Calculations on antimony at the germanium position (SbGe) (4-fold site) in monoclinic Ca2PtGe2 in #12 (1 in 12) with r2SCAN+SOC yield a density of electronic states g(E) within roughly 0.4 eV on either side of the Fermi level of 0.375 states/eV per atom.

Calculations on the (100) surface plane of monoclinic Mn2Fe3 in #12 (17.2 Å film) with GGA-PBEsol yield an electron work function of 4.19 eV.

With r²SCAN, we obtain for the (101) surface of HfV2Ga4 in I4/mmm (16.0 Å film) a surface energy of 1.61 J m⁻².

With r²SCAN, we obtain for lead at the aluminum position (PbAl) in monoclinic ordered Sc0.5Ga0.25Al0.25N in #10 (1 in 4) a theoretical widest band gap in the vicinity of the Fermi level of 1.813 eV and a theoretical energy separation between the highest filled and lowest empty states of 0.000 eV.

Calculations on orthorhombic Li3Sb in #71 with AFQMC yield a cohesion energy of 2.688 eV/atom.

With GGA-PBEsol, we obtain for a neutral nitrogen-site vacancy (VN) (site 1 of 3) in monoclinic YScN2 in #5 (36-atom cell, from the pure elements) a formation energy of 3.28 eV.

With r2SCAN+rVV10, we obtain for tetragonal Ta2MoPd in #123 a density of electronic states g(E) within roughly 0.4 eV on either side of the Fermi level of 0.767 states/eV per atom.

Calculations on Te substituting for S in 2H-TaS2 in P63/mmc (1 in 16) with SCAN+rVV10 (remark: doubtful: the cells may differ in a second way, such as a distortion that only some of them made, so their differences needn't come from the stated change) yield a substitution energy E_sub of 1.33 eV.